Calculated properties

We ran HSE06 hybrid DFT on a Pb dopant on a Ge site in Ru₇Zr₄Ge₆ (#229) (1 out of 12) and found that its density of states within about 0.4 eV of the Fermi energy is 0.198 states/eV per atom. We ran DFT-LDA on Mn₃CrMo₂ (#166) and found that its density of states within about 0.4 eV of the Fermi energy is 1.366 states/eV per atom. When a neutral Te antisite on the Hf site in ZrHfCTe (#164) (32-atom supercell) is calculated with DFT (PBEsol), the density of states within about 0.4 eV of the Fermi energy is 0.277 states/eV per atom. When Co₈Cr (#139) is calculated with r2SCAN meta-GGA (remark: doubtful: the cells may be in different spin or electronic states, so their differences needn't come from the stated change), the density of states within about 0.4 eV of the Fermi energy is 0.888 states/eV per atom, the spin polarization near the Fermi level is -17.23 % and the highest spin magnetic moment among all atomic sites is 2.691 μB. When Al₂CuO₄ (#141) is calculated with HSE06 hybrid DFT, the density of states within about 0.4 eV of the Fermi energy is 0.000 states/eV per atom and the highest spin magnetic moment among all atomic sites is 0.821 μB. When 2H-NbS₂ is calculated with vdW-DF-cx, the density of states within about 0.4 eV of the Fermi energy is 0.707 states/eV per atom. We ran AM05 on an As dopant on an Ir site in Ir₃V (#221) (doped with 16.7% arsenic) and found that its density of states within about 0.4 eV of the Fermi energy is 0.878 states/eV per atom, its spin polarization near the Fermi level is 27.35 %, its total magnetic moment per cell is 1.136 μB and its highest spin magnetic moment among all atomic sites is 0.545 μB. When a neutral vanadium monovacancy (site 2 of 4) in AlV₁₅ (#221) (32-atom supercell) is calculated with DFT (PBEsol), the density of states within about 0.4 eV of the Fermi energy is 1.338 states/eV per atom. When a neutral Zn monovacancy in GaZnAg₆ (#123) (32-atom supercell) is calculated with DFT (PBEsol), the density of states within about 0.4 eV of the Fermi energy is 0.298 states/eV per atom. When a Bi dopant on an Ir site in IrLaSiN (#129) (1 out of 8) is calculated with vdW-DF-cx, the density of states within about 0.4 eV of the Fermi energy is 0.363 states/eV per atom. When a Sn dopant on a vanadium site in W₂VB₂ (#127) (1 out of 6) is calculated with DFT-LDA, the density of states within about 0.4 eV of the Fermi energy is 0.444 states/eV per atom. When an Au dopant on a Ru site in Al₄Ni₃Ru (#65) (1 out of 4) is calculated with DFT (PBEsol), the density of states within about 0.4 eV of the Fermi energy is 0.460 states/eV per atom.